Crystal; System; Method; Remark; Segregation energy of the most favorable segregation site, with respect to an interstitial site in bulk CuAl₂ (negative for binding) [eV]
interstitial C at the (101)[010] symmetric tilt grain boundary in θ-CuAl2; one solute atom per 0.92 nm²; DFT (r2SCAN); "not checked against measurements; a lower structure of the clean boundary exists"; -0.64